{"formula": "orthorhombic Gd2WO6 (120) surface", "sg": "P2_12_12_1, #19", "case": "outermost layer 2 O, subsurface O, from the bulk band edges", "xc": "r²SCAN", "electron affinity χ [eV]": 3.21}
{"formula": "monoclinic In2Te2Se", "sg": "Cc, #9", "case": "tellurium self-interstitial", "xc": "HSE", "charge-state transition level (2+/+) referenced to the VBM [eV]": 0.41, "charge-state transition level (2+/+) under the CBM [eV]": 1.28, "charge-state transition level (+/0) referenced to the VBM [eV]": 0.76, "charge-state transition level (+/0) under the CBM [eV]": 0.93}